Calculated properties

1. Ba2Ir2Si2B (C2/m): r2SCAN meta-GGA ħω_p (intraband, unscreened) 3.19 eV, lowest principal unscreened plasma frequency 1.90 eV, lowest bulk plasmon energy 12.28 eV, percentage of solar radiation absorbed by an opaque slab 58 %, light transmittance τv of a 10 nm layer 40 %, width of the hyperbolic frequency range 0.15 eV
2. LiBaB9O15 (R3c): r2SCAN meta-GGA electron effective mass m* 0.64 m₀
3. Y3Ga8Al3 (Immm): r2SCAN meta-GGA yttrium 4d density of states at the Fermi energy per eV per yttrium atom 0.34, gallium 4s density of states at the Fermi energy per eV per gallium atom 0.065, gallium 4p density of states at the Fermi energy per eV per gallium atom 0.14, aluminum 3p density of states at the Fermi energy per eV per aluminum atom 0.13
4. Ca3Zn2In (Cmmm): r2SCAN meta-GGA (remark: metallic, and in good metals electrons carry most of the heat) Pugh's ductility index (B/G) 1.60, compressional wave velocity 4.15 km/s, S-wave velocity VS 2.43 km/s, mean acoustic wave velocity 2.69 km/s, Debye temperature θD 271 K, minimal lattice thermal conductivity (k_min) 0.57 W/m-K
5. SbP5 (P2_1/m): HSE06 hybrid DFT computed Eg (with SOC) 0.00 eV
6. CH6N6O (P2_1/c): r²SCAN+rVV10 mean Bader atomic volume of carbon 4.3 Å³, mean Bader atomic volume of hydrogen 2.7 Å³, mean Bader atomic volume of oxygen 15.9 Å³, mean Bader atomic volume of nitrogen 12.5 Å³
7. SrCaRhZn (R3m): r²SCAN+rVV10 width of the hyperbolic frequency range 0.00 eV, interband ε2 averaged over 800–2500 nm 23
8. CoPt5Sb (P4/mmm): r2SCAN meta-GGA bulk resistivity times mean free path along the axis where the product is largest 17.4 ×10⁻¹⁶ Ω m²
9. Ca3Zn8Al (R3m): r2SCAN meta-GGA calcium 3d density of states at the Fermi energy per eV per calcium atom 0.57, zinc 3d density of states at the Fermi energy per eV per zinc atom 0.009, aluminum 3p density of states at the Fermi energy per eV per aluminum atom 0.37
10. Mg4Ga2Bi (I-4m2): r2SCAN meta-GGA ħω_p (intraband, unscreened) 3.66 eV, lowest principal unscreened plasma frequency 3.44 eV, lowest bulk plasmon energy 12.68 eV, negative of the ratio of the real to the imaginary part of the permittivity at 633 nm 0.24, percentage of solar radiation absorbed by an opaque slab 33 %, light transmittance τv of a 10 nm layer 17 %
11. Mg3Rh3Sn (R-3m): r2SCAN meta-GGA 11 component of the elastic stiffness tensor in Voigt notation 231 GPa, 12 component of the elastic stiffness tensor in Voigt notation 80.1 GPa, 13 component of the elastic stiffness tensor in Voigt notation 71.6 GPa, 33 component of the elastic stiffness tensor in Voigt notation 177 GPa, 44 component of the elastic stiffness tensor in Voigt notation 64.2 GPa, 14 component of the elastic stiffness tensor in Voigt notation 1.5 GPa
12. CeNi9Ge4 (I4/mcm): r2SCAN meta-GGA net spin moment 0.00 μB per atom